Simulation summary

Q: What does PBE give for a neutral missing P atom (next to 4 Al) in ordered Ga0.2Al0.8P (I-4, tetragonal) (30-atom cell)?
A: The total spin moment per cell is 0.999 Bohr magnetons and the largest atomic spin magnetic moment is 0.036 Bohr magnetons.

Q: What does HSE06@PBE give for Mg2SnO4 (Pbam, orthorhombic)?
A: The computed electronic band gap is 4.58 eV.

Task: estimate the PBEsol result for the (001) surface plane of MoCo2B4 (Immm, orthorhombic) (18.6 Å film) (remark: doubtful: it includes the strain energy of another functional's geometry).
Answer: surface energy per unit area 2.65 J/m2

Q: What does PET-OMAD-S (machine-learned potential) give for Ti substituting for Hf in HfNbC2 (P4/mmm) (1 in 8)?
A: The substitution energy is 0.21 eV.

Task: estimate the PBEsol result for the (110) surface plane of VAu4 (I4/m, tetragonal) (4.5 Å film).
Answer: average DOS within approximately ±0.2 eV of the Fermi level 0.882 states/eV per atom, spin polarisation of the electronic states near the Fermi level 65.17 % and largest atomic spin magnetic moment 1.906 Bohr magnetons

Task: estimate the PBEsol result for a neutral Ta-on-Li antisite in LiNbO3-type LiTaO3 (40-atom cell).
Answer: total spin moment per cell 2 Bohr magnetons

Q: What does r2SCAN give for a (111) thin film of Ag (about 10 Å thick)?
A: The average DOS within approximately ±0.2 eV of the Fermi level is 0.286 states/eV per atom.

Task: estimate the PBE+D3(BJ) result for a P dopant on a S site in Janus SnSSe (1 in 9).
Answer: substitution energy 1.81 eV

Q: What does PBE give for the (100) surface plane of Fe2As (P4/nmm, tetragonal) (8.9 Å film) (remark: doubtful: it includes the strain energy of another functional's geometry)?
A: The surface energy per unit area is 1.27 J/m2.

Q: What does PET-OMat-S (machine-learned potential) give for a neutral Zn interstitial in ordered Mg0.5CdZn0.5SO (Amm2, orthorhombic) (32-atom cell, from the pure elements)?
A: The ΔEf is 1.82 eV.

Task: estimate the PBEsol result for a neutral missing Sn atom (site 1 of 3) in ordered Sn0.75Ge0.25O2 (Pmmm, orthorhombic) (24-atom cell).
Answer: total spin moment per cell 4 Bohr magnetons and largest atomic spin magnetic moment 0.455 Bohr magnetons

Task: estimate the MACE-MPA-0+D3(BJ) (machine-learned potential) result for a Sb dopant on a Te site in WSTe (P-6m2, hexagonal) (1 in 8).
Answer: substitution energy 0.41 eV